DFT results

## CaNi₂As₂ (space group I4/mmm), r2SCAN structure
hybrid DFT (HSE06) results
resistivity–mean free path product for transport along a, constant-λ approximation: 14.3 ×10⁻¹⁶ Ω m²
ρ₀λ product along c (constant mean free path approximation): 9.71 ×10⁻¹⁶ Ω m²
ρλ (constant λ, from direction-averaged σ): 12.3 ×10⁻¹⁶ Ω m²

## YRu2Si2 (space group I4/mmm)
r2SCAN + SOC results
remark: not checked against measurements
resistivity–mean free path product for transport along a, constant-λ approximation: 16.2 ×10⁻¹⁶ Ω m²
ρ₀λ product along c (constant mean free path approximation): 10.0 ×10⁻¹⁶ Ω m²
product of bulk resistivity and electron mean free path, averaged over current directions, with constant mean free path: 13.4 ×10⁻¹⁶ Ω m²